Simulation summary

Calculations on Li2TaNbO6 (R3) with r²SCAN with spin-orbit coupling yield a spin splitting at the valence edge in r2SCAN of 26 meV, a spin splitting at the conduction edge in r2SCAN of 85 meV, a linear coefficient of the conduction edge's spin splitting in r2SCAN of 0.23 eV Å, a share of Rashba's pattern in the conduction edge's spins in r2SCAN of 0.00 % and a share of the conduction edge's spins on one axis in r2SCAN of 100 %.

With r2SCAN, we obtain for ordered Ta₀.₅Nb₀.₅ON (C2/m) a formation energy of -2.0 eV/atom.

Calculations on the (10-1) facet of ZrTa₅C₆ (C2/m) with r2SCAN yield a surface energy of 1.7 J/m2.

Calculations on Li2FeScSi4O12 (C2) with r²SCAN+U yield a volume of 11 Å³/atom.